First-principles data

HSE06 gives interstitial N in GaAl2N3 (Cm) (remark: further charges may be stable) a (0/-1) acceptor level above the valence band of 2.88 eV and a (0/-1) acceptor level below the conduction band of 1.81 eV.

HSE06 gives F on O's site in Mg2GeO4 (Fd-3m) a (+1/0) donor level above the valence band of 4.10 eV, a (+1/0) donor level below the conduction band of 1.12 eV, a (0/-1) acceptor level above the valence band of 4.61 eV and a (0/-1) acceptor level below the conduction band of 0.61 eV.

HSE06 predicts that Cl on O's site in Ag2Mo2O7 (P-1) (site 2i at 0.17 0.05 0.67) has a (+1/0) donor level above the valence band of 2.06 eV and a (+1/0) donor level below the conduction band of 1.03 eV.

HSE06 predicts that a substitutional lead impurity at the bismuth site (Pb_Bi) in BiMg₂O₂(PO₄) (Pnma, no. 62) has a (+1/0) donor level above the valence band of 0.91 eV, a (+1/0) donor level below the conduction band of 4.17 eV, a (0/-1) acceptor level above the valence band of 1.45 eV and a (0/-1) acceptor level below the conduction band of 3.63 eV.

HSE06 gives the silicon vacancy (V_Si) in Zn₂Si₂SbAs₃ (C2, no. 5) (remark: further charges may be stable) a (+2/+1) double donor level above the valence band of 0.06 eV, a (+2/+1) double donor level below the conduction band of 1.32 eV, a (+1/0) donor level above the valence band of 0.27 eV, a (+1/0) donor level below the conduction band of 1.11 eV, a (0/-2) transition level above the valence band of 1.04 eV and a (0/-2) transition level below the conduction band of 0.34 eV.

r2SCAN with HSE06 band edges predicts that F on Se's site in Mg6Se5S (C2/m) (site 4g at 0 0.33 0) has a (+1/0) donor level above the valence band of 2.76 eV and a (+1/0) donor level below the conduction band of 0.01 eV.

r2SCAN with HSE06 band edges predicts that O vacancy in NaPr(SeO4)2 (P-1) (site 2i at 0.44 0.41 0.18) (remark: further charges may be stable; 4f levels left out) has a (+1/0) donor level above the valence band of 1.37 eV and a (+1/0) donor level below the conduction band of 4.41 eV.

HSE06 predicts that interstitial Nb in Ca4Nb2O9 (P21/c) has a (+5/+4) transition level above the valence band of 3.46 eV, a (+5/+4) transition level below the conduction band of 1.49 eV, a (+4/+3) transition level above the valence band of 3.46 eV, a (+4/+3) transition level below the conduction band of 1.49 eV, a (+3/+1) transition level above the valence band of 4.13 eV and a (+3/+1) transition level below the conduction band of 0.81 eV.

r2SCAN with HSE06 band edges predicts that a substitutional phosphorus impurity at the sulfur site (P_S) in Na₂Cu₄S₃ (C2/m, no. 12) (lattice site 4i, frac. coords [0.03, 0, 0.77]) has a (0/-1) acceptor level above the valence band of 0.20 eV and a (0/-1) acceptor level below the conduction band of 0.58 eV.

DD-RSH-CAM predicts that a substitutional lithium impurity at the mercury site (Li_Hg) in defect chalcopyrite HgAl₂Se₄ (remark: further charges may be stable) has a (+1/0) donor level above the valence band of 0.54 eV, a (+1/0) donor level below the conduction band of 2.36 eV, a (0/-1) acceptor level above the valence band of 0.62 eV and a (0/-1) acceptor level below the conduction band of 2.28 eV.

HSE06 predicts that interstitial strontium (Srᵢ) in Sr₂TaN₃ (C2/c, no. 15) (remark: further charges may be stable) has a (+2/+1) double donor level above the valence band of 2.46 eV, a (+2/+1) double donor level below the conduction band of 1.06 eV, a (+1/0) donor level above the valence band of 2.72 eV and a (+1/0) donor level below the conduction band of 0.80 eV.

DD-RSH-CAM predicts that a substitutional lanthanum impurity at the calcium site (La_Ca) in Ca₂AgBiS₄ (Fmm2, no. 42) has a (+1/0) donor level above the valence band of 1.42 eV and a (+1/0) donor level below the conduction band of 0.00 eV.